First-principles data

Within HSE06, MoAs (space group P6̄m2, hexagonal) (-1% uniaxial strain parallel to [0001]) is found to have a calculated band gap of 0.00 eV.

Within GFN1-xTB (tight binding), InGa₅P₆ (space group Pmm2, orthorhombic) is found to have a shear modulus (Hill average) of 37.28 GPa, a Young's modulus (Hill average) of 95.26 GPa, a Poisson's ratio (Hill average) of 0.278, a Vickers hardness (empirical estimate) of 5.629 GPa, a longitudinal speed of sound in a polycrystal of 5.555 km/s and a transverse speed of sound in a polycrystal of 3.082 km/s.